Task: estimate the BEEF-vdW result for Pd7Fe2 (Fmmm) (in the ferromagnetic phase).
Answer: calculated band-gap energy 0.0 eV

Task: estimate the GW (G0W0 from HSE06) result for Cs5CoSeO2 (P4/mmm).
Answer: calculated band-gap energy 1.4 eV

Q: What does r2SCAN give for BiHgSb (C2/m)?
A: The calculated band-gap energy is 0.0 eV.

Q: What does HSE06 give for HfZrS2Se2 (Cm)?
A: The calculated band-gap energy is 1.4 eV.

Q: What does evGW@r2SCAN give for TaCuLi2Se2S2 (Fmm2)?
A: The calculated band-gap energy is 2.3 eV.

Task: estimate the DD-r2SCANH result for AlKSe2 (I-42d).
Answer: calculated band-gap energy 4.6 eV

Q: What does SOGGA give for ordered Ta0.5Nb0.5Mo (Pmmm)?
A: The calculated band-gap energy is 0.0 eV.

Q: What does vdW-DF-C09 give for MgZn7O8 (Cm) (+0.8% biaxial strain in the (100) plane)?
A: The calculated band-gap energy is 1.1 eV.